DFT results

N_O defect at the head-to-tail 90° (011) domain wall in Pca21 HfO2, a twin that exchanges b and c, by the operation (a,c,b), charge -1, defect at (0.25, 0.75, 0.75) of the non-polar parent's cell, 3-fold O site, one defect per 74 Å² of wall, wall moving with oxygen staying in its cation tetrahedron | r2SCAN+rVV10 (remark: not checked against measurements; the periodic cell distorts the wall's potential step; the wall slides freely from some places; uncorrected for its images' field, which can attract the wall) | overall energy barrier for the domain wall to pass the defect, easier direction 0.199 eV | E_a for domain-wall motion past the defect (overall, hard direction) 0.245 eV
Sc-for-Al and O-for-N co-substitution pair at the (21-30) 180° domain wall of wurtzite-structure AlN, IDB* inversion domain boundary, kinks every 2½ unit cells, wall step by motion of these kinks, defect charge +1, positions (0.333, 0.667, 0) and (-0.333, 0.333, 0) in units of the nonpolar parent's lattice vectors, 1 defect per 82 Å² of wall | r2SCAN+rVV10 (remark: not checked against measurements; uncorrected for its images' field, which can attract the wall) | overall energy barrier for the domain wall to pass the defect, easier direction 1.269 eV | E_a for domain-wall motion past the defect (overall, hard direction) 1.271 eV